Formula	Space group	Method	Bulk modulus [GPa]
Ge1 Na2 S3	Cmc21, #36	MACE-MPA-0 (machine-learned potential)	28